reaction Ir(acac)(CO)2* → Ir(acac)(CO)* + CO* on Ir(111), acac: acetylacetonate
functional: harmonic transition-state theory on RPBE//rev-vdW-DF2
log10 of the forward rate constant in s⁻¹ (200 °C): 3.7
log10 of the forward rate constant in s⁻¹ (300 °C): 5.1
log10 of the forward rate constant in s⁻¹ (400 °C): 6.1
log10 of the backward rate constant in s⁻¹ (300 °C, per site at unit coverages): 1.5
log10 of the reaction probability per collision from the gas (300 °C): -5.3

dissociation of C2H4* into CH2CH* and H* on the Si-terminated TiSi(210) surface (lattice parameters b < c < a)
functional: harmonic transition-state theory on optB88-vdW//rev-vdW-DF2
remark: the same calculation in rev-vdW-DF2 missed its lab check on barriers
log10 of the forward rate constant in s⁻¹ (200 °C): 4.9
log10 of the forward rate constant in s⁻¹ (300 °C): 6.3
log10 of the forward rate constant in s⁻¹ (400 °C): 7.3
log10 of the backward rate constant in s⁻¹ (300 °C, per site at unit coverages): 4.4
log10 of the reaction probability per collision from the gas (300 °C): -4.2

loss of one H atom from adsorbed CHCHCHC(CH)CHC to the Ru(0001) surface, leaving CCHCHC(CH)CHC* and H*
functional: harmonic transition-state theory on optB88-vdW//rev-vdW-DF2
remark: the same calculation in rev-vdW-DF2 missed its lab check on barriers
log10 of the forward rate constant in s⁻¹ (200 °C): 11.2
log10 of the forward rate constant in s⁻¹ (300 °C): 11.6
log10 of the forward rate constant in s⁻¹ (400 °C): 11.9
log10 of the backward rate constant in s⁻¹ (300 °C, per site at unit coverages): 8.1

dissociation of adsorbed cyclo[CH(SiH)CHCHCHCH] into adsorbed Cp and SiH on Si-terminated PtSi(011) (lattice parameters b < a < c)
functional: harmonic transition-state theory on optB88-vdW//rev-vdW-DF2
remark: the same calculation in rev-vdW-DF2 missed its lab check on barriers
log10 of the forward rate constant in s⁻¹ (200 °C): 5.8
log10 of the forward rate constant in s⁻¹ (300 °C): 7.3
log10 of the forward rate constant in s⁻¹ (400 °C): 8.3
log10 of the backward rate constant in s⁻¹ (300 °C, per site at unit coverages): 10.5

loss of one F atom from adsorbed SiF2I to the surface, forming SiFI* and F*, on Si-terminated NiSi2(111)
functional: harmonic transition-state theory on RPBE//rev-vdW-DF2
log10 of the forward rate constant in s⁻¹ (200 °C): 0.9
log10 of the forward rate constant in s⁻¹ (300 °C): 2.9
log10 of the forward rate constant in s⁻¹ (400 °C): 4.4
log10 of the backward rate constant in s⁻¹ (300 °C, per site at unit coverages): 3.8

the reaction Al(CH3)Cl* → AlCl* + CH3* on Al/Sc-terminated Al3Sc(111)
functional: harmonic transition-state theory on RPBE//rev-vdW-DF2
log10 of the forward rate constant in s⁻¹ (200 °C): -0.3
log10 of the forward rate constant in s⁻¹ (300 °C): 1.8
log10 of the forward rate constant in s⁻¹ (400 °C): 3.3
log10 of the backward rate constant in s⁻¹ (300 °C, per site at unit coverages): 5.4

reaction Ta(N(CH3)2)(NH)* + H* → Ta(NH)* + HN(CH3)2* on N-terminated ε-TaN(10-11)
functional: harmonic transition-state theory on optB88-vdW//rev-vdW-DF2
remark: the same calculation in rev-vdW-DF2 missed its lab check on barriers; the saddle is only one stage's, and another may be higher; DFT didn't follow the whole path
log10 of the forward rate constant in s⁻¹ (200 °C, per site at unit coverages): -8.9
log10 of the forward rate constant in s⁻¹ (300 °C, per site at unit coverages): -4.9
log10 of the forward rate constant in s⁻¹ (400 °C, per site at unit coverages): -2.1
log10 of the backward rate constant in s⁻¹ (300 °C, per site at unit coverages): 4.8

RhF3(ads) → RhF2(ads) + F(ads) on Si-terminated RhSi(011) (MnP type, axes b < a < c)
functional: harmonic transition-state theory on r2SCAN+rVV10//rev-vdW-DF2
remark: the same calculation in rev-vdW-DF2 missed its lab check on barriers; a reactant or product has no intact minimum; further bonds break past the saddle
log10 of the forward rate constant in s⁻¹ (200 °C): 12.1
log10 of the forward rate constant in s⁻¹ (300 °C): 12.2
log10 of the forward rate constant in s⁻¹ (400 °C): 12.4

the reaction Al(N(CH3)2)2(Cp)* → Al(N(CH3)2)(Cp)* + N(CH3)2* on Al/Ni-terminated NiAl(110)
functional: harmonic transition-state theory on RPBE//rev-vdW-DF2
log10 of the forward rate constant in s⁻¹ (200 °C): 8.1
log10 of the forward rate constant in s⁻¹ (300 °C): 9.1
log10 of the forward rate constant in s⁻¹ (400 °C): 9.7
log10 of the backward rate constant in s⁻¹ (300 °C, per site at unit coverages): 7.1
log10 of the reaction probability per collision from the gas (300 °C): -9.3

the reaction CH3CHO* → CH2CHO* + H* on Mo(110)
functional: harmonic transition-state theory on RPBE//rev-vdW-DF2
log10 of the forward rate constant in s⁻¹ (200 °C): 9.0
log10 of the forward rate constant in s⁻¹ (300 °C): 9.6
log10 of the forward rate constant in s⁻¹ (400 °C): 10.0
log10 of the backward rate constant in s⁻¹ (300 °C, per site at unit coverages): 6.1
log10 of the reaction probability per collision from the gas (300 °C): 0.0

reaction WH2Cp2* → WH2(cyclo[CCHCHCHCH])(Cp)* + H* on W(110)
functional: harmonic transition-state theory on rev-vdW-DF2
remark: this method missed its lab check on barriers; it probably has a faster way to split
log10 of the forward rate constant in s⁻¹ (200 °C): 6.8
log10 of the forward rate constant in s⁻¹ (300 °C): 8.0
log10 of the forward rate constant in s⁻¹ (400 °C): 8.8
log10 of the backward rate constant in s⁻¹ (300 °C, per site at unit coverages): 0.1
log10 of the reaction probability per collision from the gas (300 °C): 0.0

the reaction Nb(CH3)3Cl2* + Si* → Nb(CH3)3Cl* + SiCl* on Si-terminated NbSi2(10-12)
functional: harmonic transition-state theory on rev-vdW-DF2
remark: this method missed its lab check on barriers; the saddle has no imaginary mode on a rigid slab
log10 of the forward rate constant in s⁻¹ (200 °C, per site at unit coverages): 7.2
log10 of the forward rate constant in s⁻¹ (300 °C, per site at unit coverages): 8.1
log10 of the forward rate constant in s⁻¹ (400 °C, per site at unit coverages): 8.7
log10 of the backward rate constant in s⁻¹ (300 °C, per site at unit coverages): 1.8

the reaction CH3N(CH3)CH2CHN(CH2)CH3* → CH3N(CH3)CH2CN(CH2)CH3* + H* on Al/Co-terminated CoAl(110)
functional: harmonic transition-state theory on r2SCAN+rVV10//rev-vdW-DF2
remark: the same calculation in rev-vdW-DF2 missed its lab check on barriers; the slab's lower magnetic state isn't used
log10 of the forward rate constant in s⁻¹ (200 °C): 10.2
log10 of the forward rate constant in s⁻¹ (300 °C): 10.8
log10 of the forward rate constant in s⁻¹ (400 °C): 11.2
log10 of the backward rate constant in s⁻¹ (300 °C, per site at unit coverages): 4.3

fragmentation of surface-bound MoO2(HCl)N into surface-bound MoO2N and HCl on the (001) face of beta-Mo2N terminated by molybdenum and nitrogen
functional: harmonic transition-state theory on optB88-vdW//rev-vdW-DF2
remark: the same calculation in rev-vdW-DF2 missed its lab check on barriers; only an estimate, as no saddle converged; further bonds break past the saddle
log10 of the forward rate constant in s⁻¹ (200 °C): 12.1
log10 of the forward rate constant in s⁻¹ (300 °C): 12.2
log10 of the forward rate constant in s⁻¹ (400 °C): 12.2
log10 of the backward rate constant in s⁻¹ (300 °C, per site at unit coverages): 10.7

loss of one H atom from adsorbed CH3CH2O to the Rh(111) surface, leaving CH3CHO* and H*
functional: harmonic transition-state theory on rev-vdW-DF2
remark: this method missed its lab check on barriers
log10 of the forward rate constant in s⁻¹ (200 °C): 8.0
log10 of the forward rate constant in s⁻¹ (300 °C): 8.8
log10 of the forward rate constant in s⁻¹ (400 °C): 9.4
log10 of the backward rate constant in s⁻¹ (300 °C, per site at unit coverages): 6.7

reaction CHC* → CH* + C* on Si-terminated HfSi(210) (axes b < c < a)
functional: harmonic transition-state theory on optB88-vdW//rev-vdW-DF2
remark: the same calculation in rev-vdW-DF2 missed its lab check on barriers; the surface itself rearranges
log10 of the forward rate constant in s⁻¹ (200 °C): -1.8
log10 of the forward rate constant in s⁻¹ (300 °C): 0.8
log10 of the forward rate constant in s⁻¹ (400 °C): 2.7
log10 of the backward rate constant in s⁻¹ (300 °C, per site at unit coverages): 3.5

reaction Ir(Me-amd)(CO)* → Ir(Me-amd)* + CO* on Si-terminated IrSi(011) (axes b < a < c), Me-amd: N,N'-dimethylacetamidinate
functional: harmonic transition-state theory on r2SCAN+rVV10//rev-vdW-DF2
remark: the same calculation in rev-vdW-DF2 missed its lab check on barriers
log10 of the forward rate constant in s⁻¹ (200 °C): -2.7
log10 of the forward rate constant in s⁻¹ (300 °C): 0.0
log10 of the forward rate constant in s⁻¹ (400 °C): 1.9
log10 of the backward rate constant in s⁻¹ (300 °C, per site at unit coverages): 6.3

reaction Al(C2H5)2F* → Al(C2H5)F* + C2H5* on Al-terminated γ-TiAl(110)
functional: harmonic transition-state theory on optB88-vdW//rev-vdW-DF2
remark: the same calculation in rev-vdW-DF2 missed its lab check on barriers
log10 of the forward rate constant in s⁻¹ (200 °C): 12.2
log10 of the forward rate constant in s⁻¹ (300 °C): 12.3
log10 of the forward rate constant in s⁻¹ (400 °C): 12.4
log10 of the backward rate constant in s⁻¹ (300 °C, per site at unit coverages): 11.3
log10 of the reaction probability per collision from the gas (300 °C): 0.0

reaction Ni(CH2CHCH2)(Cp)* + H* → Ni(CH2CHCH2)* + CpH* on Ni(111)
functional: harmonic transition-state theory on rev-vdW-DF2
remark: this method missed its lab check on barriers; the path may rise further; a lower path, on which other bonds change too, may exist; only an estimate, as no saddle converged
log10 of the forward rate constant in s⁻¹ (200 °C, per site at unit coverages): 7.3
log10 of the forward rate constant in s⁻¹ (300 °C, per site at unit coverages): 8.1
log10 of the forward rate constant in s⁻¹ (400 °C, per site at unit coverages): 8.7
log10 of the backward rate constant in s⁻¹ (300 °C, per site at unit coverages): 1.7

dissociation of adsorbed MoCl5 into adsorbed MoCl4 and Cl on H-covered, Si-terminated tetragonal MoSi2(112) (7.3 H nm⁻²), in-plane cell area 1.24 nm²
functional: harmonic transition-state theory on r2SCAN+rVV10//rev-vdW-DF2
remark: the same calculation in rev-vdW-DF2 missed its lab check on clean surfaces' barriers; the layer rearranges into a higher form than its reference, and a lower one may exist; it may split as it lands; the surface itself rearranges; may be too fast, as any rise to the separated fragments isn't counted
log10 of the forward rate constant in s⁻¹ (200 °C): 3.8
log10 of the forward rate constant in s⁻¹ (300 °C): 5.3
log10 of the forward rate constant in s⁻¹ (400 °C): 6.3

reaction Ru(acac)3* → Ru(acac)2* + acac* on Al-terminated RuAl(100), acac: acetylacetonate
functional: harmonic transition-state theory on r2SCAN+rVV10//rev-vdW-DF2
remark: the same calculation in rev-vdW-DF2 missed its lab check on barriers; the path may rise further; only an estimate, as no saddle converged
log10 of the forward rate constant in s⁻¹ (200 °C): 8.4
log10 of the forward rate constant in s⁻¹ (300 °C): 9.3
log10 of the forward rate constant in s⁻¹ (400 °C): 9.9
log10 of the backward rate constant in s⁻¹ (300 °C, per site at unit coverages): -26.0
log10 of the reaction probability per collision from the gas (300 °C): 0.0

reaction Ti(CH3C(CH2)CH3)CpCl2* → TiCpCl2* + CH3C(CH2)CH3* on Al-terminated Al3Ti(110)
functional: harmonic transition-state theory on rev-vdW-DF2
remark: this method missed its lab check on barriers; the barrier may be far too high, as the path may not begin at the reactant's lowest pose
log10 of the forward rate constant in s⁻¹ (200 °C): 8.3
log10 of the forward rate constant in s⁻¹ (300 °C): 9.4
log10 of the forward rate constant in s⁻¹ (400 °C): 10.2
log10 of the backward rate constant in s⁻¹ (300 °C, per site at unit coverages): 0.1

*SiH3N(C(CH3)(NCH3))(CH3) dissociation to *Me-amd + *SiH3 on the Ni termination of δ-Ni2Si(100) (unit cell with b < a < c), Me-amd: N,N'-dimethylacetamidinate
functional: harmonic transition-state theory on optB88-vdW//rev-vdW-DF2
remark: the same calculation in rev-vdW-DF2 missed its lab check on barriers; it probably has a faster way to split; only an estimate, as no saddle converged
log10 of the forward rate constant in s⁻¹ (200 °C): 4.6
log10 of the forward rate constant in s⁻¹ (300 °C): 6.0
log10 of the forward rate constant in s⁻¹ (400 °C): 7.0
log10 of the backward rate constant in s⁻¹ (300 °C, per site at unit coverages): 3.6
log10 of the reaction probability per collision from the gas (300 °C): 0.0

reaction HCl* + O* → OH* + Cl* on Ru/Si-terminated CsCl-type RuSi(110)
functional: harmonic transition-state theory on RPBE//rev-vdW-DF2
log10 of the forward rate constant in s⁻¹ (200 °C, per site at unit coverages): 11.3
log10 of the forward rate constant in s⁻¹ (300 °C, per site at unit coverages): 11.4
log10 of the forward rate constant in s⁻¹ (400 °C, per site at unit coverages): 11.4
log10 of the backward rate constant in s⁻¹ (300 °C, per site at unit coverages): 4.2

the reaction SiH3OC(CH3)(CHC(CH3)(O))* → acac* + SiH3* on Si-terminated CoSi2(111), acac: acetylacetonate
functional: harmonic transition-state theory on rev-vdW-DF2
remark: this method missed its lab check on barriers; a lower, chelated state may have been missed
log10 of the forward rate constant in s⁻¹ (200 °C): 6.7
log10 of the forward rate constant in s⁻¹ (300 °C): 7.9
log10 of the forward rate constant in s⁻¹ (400 °C): 8.8

CH2CH* → CH2* + CH* on the Si-terminated ZrSi2(021) surface (c < a < b)
functional: harmonic transition-state theory on rev-vdW-DF2
remark: this method missed its lab check on barriers
log10 of the forward rate constant in s⁻¹ (200 °C): 3.8
log10 of the forward rate constant in s⁻¹ (300 °C): 5.4
log10 of the forward rate constant in s⁻¹ (400 °C): 6.5
log10 of the backward rate constant in s⁻¹ (300 °C, per site at unit coverages): 3.1

surface reaction Ti(NH3)Br_ads → Ti(NH3)_ads + Br_ads on TiN(100), N/Ti termination
functional: harmonic transition-state theory on r2SCAN+rVV10//rev-vdW-DF2
remark: the same calculation in rev-vdW-DF2 missed its lab check on barriers
log10 of the forward rate constant in s⁻¹ (200 °C): -0.2
log10 of the forward rate constant in s⁻¹ (300 °C): 2.3
log10 of the forward rate constant in s⁻¹ (400 °C): 4.0

surface reaction H2O(ads) + Cl(ads) → HCl(ads) + OH(ads) on Al/Ir-terminated IrAl(110)
functional: harmonic transition-state theory on rev-vdW-DF2
remark: this method missed its lab check on barriers; no saddle, and the path may rise further
log10 of the forward rate constant in s⁻¹ (200 °C, per site at unit coverages): 3.2
log10 of the forward rate constant in s⁻¹ (300 °C, per site at unit coverages): 4.7
log10 of the forward rate constant in s⁻¹ (400 °C, per site at unit coverages): 5.7
log10 of the backward rate constant in s⁻¹ (300 °C, per site at unit coverages): 10.2

CHCHCCHCHC* → CCHCHCCHC* + H* on C49 TiSi2(021) (Si-terminated, a < c < b setting)
functional: harmonic transition-state theory on r2SCAN+rVV10//rev-vdW-DF2
remark: the same calculation in rev-vdW-DF2 missed its lab check on barriers; the surface itself rearranges
log10 of the forward rate constant in s⁻¹ (200 °C): 5.6
log10 of the forward rate constant in s⁻¹ (300 °C): 7.1
log10 of the forward rate constant in s⁻¹ (400 °C): 8.1

the reaction O3* → O2* + O* on Cu(111)
functional: harmonic transition-state theory on r2SCAN+rVV10//rev-vdW-DF2
remark: the same calculation in rev-vdW-DF2 missed its lab check on barriers; it probably has a faster way to split
log10 of the forward rate constant in s⁻¹ (200 °C): 12.4
log10 of the forward rate constant in s⁻¹ (300 °C): 12.5
log10 of the forward rate constant in s⁻¹ (400 °C): 12.6
log10 of the backward rate constant in s⁻¹ (300 °C, per site at unit coverages): -4.3
log10 of the reaction probability per collision from the gas (300 °C): 0.0

reaction Si3H8* + Cl* → SiH3SiH2SiH2* + HCl* on Sc/Si-terminated ScSi(010) (axes c < a < b)
functional: harmonic transition-state theory on rev-vdW-DF2
remark: this method missed its lab check on barriers; the program warned about an electronic state; freeing the products takes more than this barrier; only an estimate, as no saddle converged; a reactant or product has no intact minimum
log10 of the forward rate constant in s⁻¹ (200 °C, per site at unit coverages): -8.5
log10 of the forward rate constant in s⁻¹ (300 °C, per site at unit coverages): -4.4
log10 of the forward rate constant in s⁻¹ (400 °C, per site at unit coverages): -1.6

SiBr2N(CH3)2(ads) → N(CH3)2(ads) + SiBr2(ads) on Si-terminated t-WSi2(112)
functional: harmonic transition-state theory on optB88-vdW//rev-vdW-DF2
remark: the same calculation in rev-vdW-DF2 missed its lab check on barriers
log10 of the forward rate constant in s⁻¹ (200 °C): 11.6
log10 of the forward rate constant in s⁻¹ (300 °C): 11.8
log10 of the forward rate constant in s⁻¹ (400 °C): 12.1
log10 of the backward rate constant in s⁻¹ (300 °C, per site at unit coverages): 10.2